Computed values

We ran r2SCAN on Sr2AgGa3Ge4 [P-4m2, No. 115] and found that its volume-normalized absorption cross section of a small nanosphere in water (400–700 nm) is 12 μm²/μm³ and its volume-normalized absorption cross section of a small nanosphere in water (700–1350 nm) is 5.4 μm²/μm³.
When Ni3RhZn4 [Pmmm, No. 47] is calculated with r2SCAN, the volume-normalized absorption cross section of a small nanosphere in water (400–700 nm) is 23 μm²/μm³ and the volume-normalized absorption cross section of a small nanosphere in water (700–1350 nm) is 5.2 μm²/μm³.